DFT results

* reduced-density amorphous InGaZnO4 (ρ = 5.53 g cm⁻³), O atom (bonded to 2 In, 1 Ga and 1 Zn; 2.63 Å from the defect) at an O vacancy holding one H (charge -1; as H on metal; the missing O was bonded to 1 In, 1 Ga and 1 Zn; nearest metals Zn at 1.8 Å, In at 2.4 Å, Ga at 2.8 Å, In at 2.9 Å and Zn at 3.0 Å): DFT (r2SCAN) (remark: such values missed their lab check; a learned potential made the glass; metals trap two of the electrons, and in HSE06 such forms are almost never as stable as charge +1; includes a lasting rearrangement of the glass) ¹⁷O QCC (C_Q) -2.08 MHz, ηQ 0.59